ScPd8 (I4/mmm) by PBEsol -> volume 14.9 Å3/atom
Pb6SiO8 (F-43m) by MACE-MPA-0 (machine-learned potential) -> volume 21.0 Å3/atom
CrAu2 (Pnma) by PET-OMat-S (machine-learned potential) -> volume 17.2 Å3/atom
Kr (Fm-3m) by HSE06+D3 -> volume 54.8 Å3/atom